DFT results

## dissociation of H from adsorbed AlH₃(N(CH₃)₃), leaving AlH₂(N(CH₃)₃)* with H* also adsorbed, on the Al/Ir-terminated (110) facet of IrAl
harmonic transition-state theory on RPBE//rev-vdW-DF2 results
remark: a bond is so stretched that an adsorbate may be little more than its pieces; it probably has a faster way to split
log10 of the backward rate constant in s⁻¹ (300 °C, per site at unit coverages): 10.2

## SiI₂CH₃* → CH₃* + SiI₂* on the Si-terminated C49-TiSi₂(021) surface (a < c < b)
harmonic transition-state theory on rev-vdW-DF2 results
remark: this method missed its lab check on barriers; an adsorbate has partly split; further bonds break past the saddle
log10 of the backward rate constant in s⁻¹ (300 °C, per site at unit coverages): -3.6

## SiHF₂(ads) → SiHF(ads) + F(ads) on hexagonal MoSi₂(101̄1) (Si termination)
harmonic transition-state theory on RPBE//rev-vdW-DF2 results
log10 of the backward rate constant in s⁻¹ (300 °C, per site at unit coverages): 10.1

## step NH₃* + Cl* → NH₂* + HCl* on Mo(110) with a preadsorbed Cl coverage of 5.3 nm⁻², 1.12 nm² cell
harmonic transition-state theory on r2SCAN+rVV10//rev-vdW-DF2 results
remark: the same calculation in rev-vdW-DF2 missed its lab check on clean surfaces' barriers; an adsorbed state may be short-lived
log10 of the backward rate constant in s⁻¹ (300 °C, per site at unit coverages): 10.6